DFT results

## a shorted capacitor of wurtzite Al0.67Sc0.33N (0001) between Mo(110) electrodes, 8 cation planes thick, ordered alloy with zigzag chains of the rarer cation, bcc Mo strained to fit the film, single domain, with Y in place of all the outermost cations at its top interface, polarized toward the top interface, at the interface that the polarization points away from
r2SCAN+rVV10 results
remark: not checked against measurements; an interface reacted
distance between the film's outermost cation plane and the first electrode plane: 2.55 Å
buckling of the first electrode layer: 0.31 Å
Q_Bader/A of the electrode's nearer half: 3.43 e/nm²
avg. Bader charge, outermost film N: -2.01 e
Δz_max of the film's N beyond its outermost cations: 0.87 Å

## a shorted capacitor of polar (Pca21) Hf0.5Zr0.5O2 (001) between Ta-ended TaN(111) electrodes, 8 cation planes thick, ordered alloy, rock-salt TaN strained to fit the film, abrupt single-domain model, polarization counted from cubic fluorite, with 1/2 N added for each outermost cation at its top interface, polarized away from the top interface, at the interface that the polarization points toward
r2SCAN+rVV10 results
remark: not checked against measurements; an electrode reconstructed
distance between the film's outermost cation plane and the first electrode plane: 2.55 Å
buckling of the first electrode layer: 0.39 Å
Q_Bader/A of the electrode's nearer half: 1.42 e/nm²
avg. Bader charge, outermost film O: -1.32 e
Δz_max of the film's O beyond its outermost cations: 1.02 Å